Calculated properties

According to r²SCAN, Cd2Zn2TeS3 [#8] has a min. optical phonon freq. at Γ (imag. as negative) of 36.79 1/cm. At the HSE12s level, CsRb4Cl5 [Immm] shows a volume of 37.8 Å3/atom.